DFT results

crystal  system  functional  remark  min. accepted H-bond length (H···A, donor N) [Å]  height h above the top non-H atom of the adsorbate-free slab [Å]
AlN(10-10), with one NH2 on each top Al and one H on each top N  Cl atom (no bond to the surface; accepting 5 H bonds from N) of reacted HCl (split into Cl (with no bond to the surface) and H (on N)), coverage 1.08 per nm²  r2SCAN+rVV10  other products may be lower  2.06  1.1